Simulation summary

formula, case, method, result
subsurface interstitial F under the Ni/Si-terminated NiSi(111) surface, "axes b < a < c, the most weakly bound atom of an adsorbed layer of 5.2 F atoms/nm² (4 per cell), with the others left on the surface, most stable site 2.15 to 4.3 Å deep", rev-vdW-DF2, perpendicular height of fluorine measured from the outermost atoms of the clean surface -3.61 Å; d_min(F–Si) 1.72 Å; d_min(F–Ni) 2.08 Å; minimum separation between this F and the remaining F adatoms 5.72 Å; q_Bader(F) -0.88 e
interstitial fluorine just below the Al/Sc-terminated (111) surface of Al₃Sc, "9 F adatoms per cell (10.3 nm⁻²), the most weakly bound one moved to its preferred site between 2.15 and 4.3 Å deep while the rest remain adsorbed", rev-vdW-DF2, perpendicular height of fluorine measured from the outermost atoms of the clean surface -4.40 Å; d_min(F–Al) 1.96 Å; d_min(F–Sc) 2.26 Å; minimum separation between this F and the remaining F adatoms 6.11 Å; q_Bader(F) -1.12 e
F in place of one Si atom in the top plane of the Si-terminated tetragonal WSi2(112) surface, F relaxes off the site, rev-vdW-DF2, perpendicular height of fluorine measured from the outermost atoms of the clean surface 0.84 Å; off-centre displacement of the fluorine atom 2.33 Å; d_min(F–Si) 1.66 Å; q_Bader(F) -0.87 e; max. host atom displacement 0.41 Å
F at a subsurface interstitial site of Ru(0001), "1.7 × 10¹⁴ F atoms/cm², most stable position in the 2.15–4.3 Å depth range", rev-vdW-DF2, perpendicular height of fluorine measured from the outermost atoms of the clean surface -3.42 Å; d_min(F–Ru) 1.97 Å; q_Bader(F) -0.67 e